(1 1 0)-oriented ZnNi2Sc surface (P4/mmm, #123), 11.0-Å-thick slab
functional: MACE-MPA-0 (machine-learned potential)
surface formation energy: 1.2 J m-2

Pt2MoW (Pm, #6), Ta at the Mo position (TaMo) (next to 2 Mo, 8 Pt and 2 W), 1 of 8 replaced
functional: PET-OMat-S (machine-learned potential)
ΔE_sub: -0.6 eV

ScLa2Ge2 (P4/mbm, #127), neutral Ge self-interstitial (Ge_i), 30-atom cell, chemical potentials of the pure elements
functional: PET-MAD-S 1.6 (machine-learned potential)
E_f: -0.7 eV

Pd2RbCs3Se4 (Cm, #8)
functional: GGA-PBEsol
me*: 0.88 m₀

BiCd2AsO6 (Cmc21, #36), neutral O vacancy (VO) (site 2 of 4), simulation box of 40 atoms
functional: evGW0@r2SCAN
calculated largest energy gap near the Fermi level: 3.723 eV
calculated energy of the lowest unoccupied state relative to the highest occupied state: 3.723 eV

La3Cu (Pnma), (100) surface, 7.0 Å film
functional: HSE
DOS within ~0.2 eV of EF: 1.057 states/eV per atom

(1 1 0)-oriented CuAu2Ta surface (P4mm, #99), 4.1-Å-thick slab
functional: GGA-PBEsol
surface formation energy: 1.8 J m-2

RuMn4Ta (F-43m, #216), neutral Ta antisite on the Ru site (TaRu), simulation box of 24 atoms
functional: r²SCAN
average outward displacement of the defect's nearest neighbors: 0.027 Å
largest displacement magnitude among host-lattice atoms: 0.051 Å

Sb6SSe3Te5 (Cm, #8)
functional: HSE06+D3
a-axis length: 20.29 Å
b: 4.137 Å
c-axis lattice parameter: 13.89 Å
ρ_calc: 6.039 g/cm^3
mean distance to the closest neighbouring atom: 2.794 Å
angle between the a and c axes of the conventional cell: 129.4 deg

(0 0 1)-oriented diindium selenide surface (Cmcm, #63), 6.0-Å-thick slab
functional: r²SCAN
WF: 3.3 eV

AgHS (Aem2, #39), atomically thin sheet, N = 4 layers
functional: r2SCAN+D3(BJ)
z_max − z_min of the atomic positions: 21.32 Å
mean interlayer distance: 5.692 Å

Cd3PbSeTe3 (Pmm2, #25), neutral Te antisite on the Se site (TeSe), 32-atom cell, chemical potentials of the pure elements
functional: r²SCAN
E_f: 0.4 eV

Ag2SrSeTe (P3m1, #156), neutral Se antisite on the Ag site (SeAg) (next to 3 Ag, 3 Se and 1 Te), simulation box of 30 atoms
functional: LDA
remark: doubtful
total magnetization of the cell: 0.001 Bohr magnetons
largest local magnetic moment (spin contribution): 0.000 Bohr magnetons

Fe5Ni6Si (C2/m), neutral Ni vacancy (next to 6 Fe, 4 Ni and 2 Si), 24-atom cell
functional: BEEF-vdW
DOS within ~0.4 eV of EF: 0.814 states/eV per atom
spin polarisation of the electronic states near the Fermi level: -42.91 %
total magnetization of the cell: 30.64 Bohr magnetons
largest local magnetic moment (spin contribution): 2.580 Bohr magnetons

(0 0 1)-oriented Tl2BeGeTe4 surface (I-42m, #121), 16.4-Å-thick slab
functional: GGA-PBEsol
ionization potential: 4.7 eV

Bi2AuRb2Cs3 (R-3m, #166), neutral Cs vacancy (VCs) (next to 6 Bi, 2 Cs and 6 Rb), simulation box of 32 atoms
functional: r²SCAN
average outward displacement of the defect's nearest neighbors: -0.107 Å
largest displacement magnitude among host-lattice atoms: 0.275 Å

ZrPd4Al3 (R-3m), Ta substituting for Zr, 1 in 4
functional: TM
DOS within ~0.4 eV of EF: 0.519 states/eV per atom

antimony sulphoiodide (C2/m, #12), Br at the I position (BrI), 1 of 12 replaced
functional: LDA
calculated largest energy gap near the Fermi level: 1.209 eV
calculated energy of the lowest unoccupied state relative to the highest occupied state: 1.209 eV
experiment: undoped SbSI (paraelectric, Pnma): optical gap = 1.95 eV (300 K, optical absorption edge)

SnCuCoSc (F-43m, #216), Au at the Cu position (AuCu), 1 of 8 replaced
functional: HSE
ΔE_sub: 0.0 eV

Ni4Pd3PtSi8 (Pm, #6), neutral Si vacancy (VSi) (site 5 of 6), simulation box of 32 atoms
functional: r²SCAN
average outward displacement of the defect's nearest neighbors: 0.029 Å
largest displacement magnitude among host-lattice atoms: 0.125 Å

YLa6S8 (I4/mmm, #139), neutral La vacancy (VLa), 30-atom cell, chemical potentials of the pure elements
functional: PET-OMat-S (machine-learned potential)
E_f: 2.6 eV

AuPtTi (I4mm, #107)
functional: HISS+SOC
calculated VBM–CBM gap: 0.0 eV

Sn2PbSe2Te (P3m1, #156)
functional: GGA-PBEsol
bulk modulus B: 51 GPa

Zn2Ni6Ge (P-62m, #189), neutral Ge antisite on the Ni site (GeNi) (12-fold site), simulation box of 27 atoms
functional: r²SCAN
DOS within ~0.4 eV of EF: 0.738 states/eV per atom

BaGe2 (P6/mmm)
functional: vdW-DF-C09
remark: doubtful
DOS within ~0.4 eV of EF: 0.531 states/eV per atom

Ag2HgO4 (I41/a), Cd substituting for Ag, 1 in 8
functional: GGA-PBEsol
remark: doubtful
calculated largest energy gap near the Fermi level: 0.475 eV

(1 1 0)-oriented barium fluosilicate surface (Fm-3m, #225), 15.1-Å-thick slab
functional: r2SCAN-L
CBM depth below vacuum: 1.8 eV

SnGe (R3m, #160), neutral Ge vacancy (VGe) (site 3 of 7), simulation box of 42 atoms
functional: r²SCAN
average outward displacement of the defect's nearest neighbors: -0.578 Å
largest displacement magnitude among host-lattice atoms: 1.895 Å

CaRhAsF (P4/nmm), (101) surface, 10.8 Å film
functional: r²SCAN
surface formation energy: 0.8 J m-2

Mg4NiAu2 (R-3m)
functional: PET-OMat-S (machine-learned potential)
enthalpy of formation: -0.4 eV/atom

zinc tin trioxide (R3m, #160), atomically thin sheet, layer number N = 1
functional: optPBE-vdW
remark: doubtful
WF: 5.7 eV

cubic pyrochlore calcium pyroniobate, K at the Ca position (KCa), 1 of 8 replaced
functional: r²SCAN
ΔE_sub: 4.8 eV